Calculated properties

formula & symmetry & system & theory & n-type N$_v$*K* at room temperature and a carrier density of 10²⁰ cm⁻³ & n-type power factor anisotropy at room temperature (best-axis peak over worst-axis value at the same doping) & N$_v$*K* for holes (p = 10²⁰ cm⁻³, T = 300 K) & best-to-worst-axis S²σ ratio at room temperature, at the hole concentration that maximizes the best-axis S²σ \\
\hline
Ag1 Se1 Tl1 & P4/nmm, No. 129 & temperature: 300, doping: 20 & r2SCAN & 5.2 & 1.7 & 13.8 & 5.5 \\